Simulation summary

When tetragonal Ti<sub>4</sub>ReN<sub>5</sub> (titanium rhenium nitride) (#87) is calculated with DFT-r2SCAN, the atomic volume is 9.6 Å³/atom. We ran the study of doping limits (r2SCAN, against HSE06's band edges) on orthorhombic LiY<sub>8</sub>Cu<sub>3</sub>P<sub>4</sub>O<sub>8</sub> (#39) and found that its n-type Fermi-level pinning position below the conduction band edge is 1.43 eV and its p-type Fermi-level pinning energy above the valence-band maximum is -1.30 eV.